Computed values

## amorphous Si48H29N23 at 2.464 g/cm³
r2SCAN+rVV10 results
remark: a learned potential made the glass; this method failed its lab check; its conductivities tend to be low
κ at room temperature in the Allen-Feldman model: 0.767 W/(m K)
300 K thermal diffusivity: 0.387 mm²/s

## amorphous As7Sb7Te86
r2SCAN+rVV10 results
remark: a learned potential made the glass; its conductivities tend to be high
Cahill-Pohl minimum thermal conductivity at room temperature: 0.23 W/(m K)
κ_min (Cahill-Pohl, high-T limit): 0.23 W/(m K)
longitudinal wave velocity: 2.19 km s⁻¹
transverse sound velocity: 1.18 km s⁻¹

## non-crystalline O-Te (33.3 at.% Te, balance O), substitutional Cl impurity at the O site, mean across sites, Fermi energy at the valence band edge, with molecular Cl2 and molecular O2 as reference states
HSE06 hybrid DFT results
remark: this method failed its lab check; a learned potential made the glass; the carrier often lies away from the defect
formation energy in charge state -1: 4.25 eV

## non-crystalline O-In (40 at.% In, balance O), interstitial N atom
HSE06 hybrid DFT results
remark: this method failed its lab check; a learned potential made the glass; often metastable
σ of ε(+1/0) − E_VBM over sites: 0.20 eV
σ of ε(0/-1) − E_VBM over sites: 0.15 eV
σ of ε(-1/-2) − E_VBM over sites: 0.36 eV
σ of ε(-2/-3) − E_VBM over sites: 0.44 eV
σ of ε(+1/-1) − E_VBM over sites: 0.14 eV
σ of ε(0/-2) − E_VBM over sites: 0.22 eV